DFT-LDA predicts that a slab model of the (001) surface of RhTa (about 11 Å thick ({0001} on the underlying hexagonal axes)) has a workfunction of 4.8 eV. DFT (PBEsol) predicts that the neutral B_Se defect (5-fold site) in monoclinic BHf3Se3 [P21/m, No. 11] (28-atom cell, from the pure elements) has a ΔEf of 4.2 eV. WC predicts that monoclinic C5Ti3V2 [C2/m, No. 12] has an atomic volume of 9 Å^3/atom. HSE06 hybrid DFT predicts that the orthorhombic As3CuGe2(010) surface [Imm2, No. 44] (17.7 Å film) has a calculated band gap of 0.0 eV. DFT (PBEsol) gives the orthorhombic HfO4Zn2(010) surface [Pbam, No. 55] (14.4 Å film) a specific surface energy of 0.5 J/m2. r²SCAN+rVV10+SOC predicts that the orthorhombic CaH4Pt(001) surface [Immm, No. 71] (10.2 Å film) has a conduction band minimum below the vacuum level of 4.5 eV. HISS predicts that the wurtsalt N2ZnZr(11-20) surface (8.2 Å film) has a calculated smallest direct gap of 3.660 eV. PET-OMAD-S (machine-learned potential) predicts that monoclinic MoNbPt2Si6W [Cm, No. 8] has a polycrystalline shear modulus in the Voigt-Reuss-Hill approximation of 74.01 GPa, a Hill-averaged Young's modulus of 197.0 GPa, a highest Γ-point phonon frequency of the simulation cell of 398.6 cm^-1, an enthalpy of mixing ΔH_mix from the Cm end members NbMo2Pt2Si6 and NbW2Pt2Si6 of 2.571 meV atom⁻¹, a Poisson's ratio (Hill) of 0.331 and a polycrystalline longitudinal elastic wave velocity vl of 5.453 km s⁻¹. PET-MAD-S 1.6 (machine-learned potential) gives tetragonal AsCs2K2Mg4Sb3 [I4mm, No. 107] a S-wave velocity of the polycrystalline material of 1.929 km s⁻¹ and a θD from the mean sound velocity of 197.8 K. DFT (PBEsol) predicts that the Br_Se defect in orthorhombic Pd3Se [Cmcm, No. 63] (1 in 8) has an electronic density of states near the Fermi level (within about 0.4 eV) of 0.592 states/eV per atom. HSE06 hybrid DFT gives tetragonal BaCaMn2O5 [P4/mmm, No. 123] (remark: not the ground state) a largest single-site spin moment (m_max) of 3.459 μ_B. r²SCAN+rVV10 gives the Fe_Si defect in davemaoite (calcium metasilicate) [Pm-3m, No. 221] (1 in 8) a total magnetic moment per cell of 4.003 μ_B and a largest single-site spin moment (m_max) of 3.456 μ_B. HSE06 hybrid DFT predicts that Bi substituting for Ca (site 1 of 3) in SrCa5O6 [C2/m] (1 in 15) has a calculated largest gap near EF of 2.655 eV, a calculated HOMO-LUMO energy gap ΔEHL of 1.487 eV, a total magnetic moment per cell of 1 μ_B and a largest single-site spin moment (m_max) of 0.199 μ_B. r2SCAN meta-GGA gives rhombohedral Ca3CoO6Rh [R-3c, No. 167] (remark: doubtful: the run may have ended in a false, metastable or unconverged electronic or spin state) an electronic density of states near the Fermi level (within about 0.4 eV) of 0.402 states/eV per atom and a spin polarization near the Fermi level of -79.90 %. DD-r²SCANH predicts that As substituting for Te (next to 4 Cd) in Mg3Cd3Se4Te2 [P3m1] (1 in 8) (remark: doubtful) has a calculated largest gap near EF of 1.340 eV, a total magnetic moment per cell of 0.000 μ_B and a largest single-site spin moment (m_max) of 0.000 μ_B. DFT (PBEsol) predicts that the tetragonal Cu2FePt(100) surface [I-4m2, No. 119] (3.7 Å film) has a specific surface energy of 2.1 J/m2. BEEF-vdW gives a (100) slab of tetragonal rubidium copper trichloride (RbCuCl3) [I4/mcm, No. 140] (3.5 Å film) a workfunction of 6.3 eV. HSE06+D3 predicts that a 2D slab of monoclinic Al2Te5 [C2/m, No. 12] (1 layer) has a valence band maximum below the vacuum level of 5.3 eV. r²SCAN+D3(BJ) gives the Te_Se defect (site 1 of 5) in monoclinic Cd4Mg2SSe5 [Pm, No. 6] (1 in 10) a calculated largest gap near EF of 1.615 eV and a calculated HOMO-LUMO energy gap ΔEHL of 1.615 eV. Measurements on undoped BaCu2SnSe4 (Ama2) find a band gap of 1.8 eV. HSE06 hybrid DFT predicts that Pb substituting for Sn in BaCu2SnSe4 [Ama2] (1 in 4) (remark: doubtful) has a calculated largest gap near EF of 1.229 eV. PET-OMAD-S (machine-learned potential) predicts that the neutral H_i defect in orthorhombic BW3 [Cmcm, No. 63] (24-atom cell, B-rich) has a ΔEf of 0.1 eV. r²SCAN+SOC predicts that the cubic SnTa(001) surface [P213, No. 198] (13.5 Å film) has an electronic density of states near the Fermi level (within about 0.2 eV) of 0.443 states/eV per atom. HSEsol+SOC predicts that the monoclinic AuV(010) surface [P21/m, No. 11] (8.2 Å film) has a workfunction of 4.3 eV. DFT (PBEsol) predicts that the (10-11) surface of ZrCo6Si6 [P6/mmm] (7.3 Å film) has a workfunction of 5.0 eV.